Computed values

Task: estimate the r²SCAN on r²SCAN+rVV10 geometries result for reacted NF3 (split into NO (with O from the slab, with no bond to the surface) and 3 × F (on Zr)) on hydroxylated (-111) surface of monoclinic ZrO2 with 4.5 bridging OH groups per nm² (adsorbate coverage of 0.75 per nm²) (remark: other products may be lower).
Answer: ΔVL on adsorption with respect to the adsorbate-free substrate 0.00 eV

Q: What does r²SCAN+rVV10 give for Co single atom on defective free-standing 1H-WSe2 monolayer with one missing W atom (where the adatom comes to rest after approaching the upper face) (remark: this method missed its lab check)?
A: The z − z_mid, with z_mid the mid-plane of the sheet is 0.00 Å.

Q: What does DD-r²SCAN give for an interstitial platinum atom in alpha-quartz SiO2 (total spin moment of 1 μB in the -1 charge state and 0 μB in the -2 charge state, with a metastable structure in the -2 charge state) (remark: one charge is never the lowest (negative U))?
A: The ε(1-/2-) − E_v is 8.18 eV and the E_c − ε(1-/2-) is 2.40 eV.

Q: What does r²SCAN give for vacant O site near the boundary between non-crystalline Al2O3 and non-crystalline InGaZn4O7 (in the amorphous Al2O3, 0.7 Å away from interface 1) (remark: one site in one model; one charge is only metastable; includes a wider rearrangement of the stack; a lower structure may be missing; the same calculation in HSE06 missed its lab check)?
A: The thermodynamic transition level ε(+2/+1) relative to the valence band maximum of amorphous InGaZn4O7 is 2.95 eV and the thermodynamic transition level ε(+2/0) relative to the valence band maximum of amorphous InGaZn4O7 is 2.26 eV.

Task: estimate the RPBE//r²SCAN+rVV10 result for the removal of one surface atom as IrH(g) on H-covered Ir(111) at a coverage of 5.2 H atoms/nm², starting from the clean surface (surface unit cell of 0.76 nm²) (remark: not checked against measurements; an upper bound).
Answer: energy required for removal at the least strongly held site found, any ligands being taken from the surface 7.22 eV

Task: estimate the r²SCAN result for a regular Si-O bond near the interface of orthorhombic Hf0.5Zr0.5O2(100) on amorphous SiO2 (0.6 Å into the amorphous SiO2 from interface 1, total charge 0, reaction: Si-O + H2 → Si-H + H-O) (remark: one path at one site in one model; may include a change elsewhere in the stack; only H's modes are counted; not checked against measurements).
Answer: ZPE correction to E_a,fwd with ordinary hydrogen (protium) 0.133 eV, ZPE(TS) − ZPE(initial state), D isotope 0.094 eV, zero-point contribution to the barrier of the back reaction with hydrogen -0.086 eV, zero-point shift of the backward barrier, ²H -0.060 eV, reaction-energy shift from zero-point motion for ¹H 0.219 eV and ZPE correction to the reaction energy (D) 0.155 eV

Task: estimate the LAK with a full core hole on r²SCAN geometries result for an O atom (neighbours Ga at 1.89 Å (which has 4 O), Zn at 1.98 Å (4 O), Zn at 2.07 Å (4 O), In at 2.24 Å (5 O); 3.23 Å from the defect) at an O vacancy (charge +2; the missing O was bonded to 1 In, 1 Ga and 1 Zn; nearest metals Zn at 2.0 Å, Ga at 2.3 Å, In at 2.5 Å, Ga at 3.1 Å and Ga at 3.3 Å) in InGaZnO4 with an amorphous structure (1 eV smearing, energy calibration from the experimental ZnO peak position) (remark: not checked against measurements; a learned potential made the glass).
Answer: maximum cross-section σ_max of the 1st of 2 O K-edge absorption peaks 1.23 Mb and cross section at the 2nd of 2 maxima in the O K-edge NEXAFS 0.43 Mb

Task: estimate the ωB97M-V//ωB97X-D3(BJ) result for the gas-phase dissociative ionization e⁻ + RhCp(CO)(SMe2) → RhCp(CO)⁺ + Me2S + 2 e⁻ (remark: not checked against measurements).
Answer: 0 K thermochemical threshold energy 8.40 eV